* amorphous ScTaO4 on SiGe: dielectric-dependent PBE0 (remark: a learned potential made the glass; this method failed its lab check) computed insulator gap 5.741 eV
* amorphous Zr₀.₆Lu₀.₄O₁.₅₄N₀.₁₇/4H-SiC interface: dielectric-dependent PBE0 (remark: a learned potential made the glass) computed insulator gap 4.957 eV
* amorphous Si₀.₁Ge₀.₉O₂/Ge interface: dielectric-dependent PBE0 (remark: a learned potential made the glass; this method failed its lab check) computed insulator gap 7.262 eV
* amorphous Y0.7Mg0.3O1.35 on GaN: dielectric-dependent PBE0 (remark: a learned potential made the glass) computed insulator gap 5.642 eV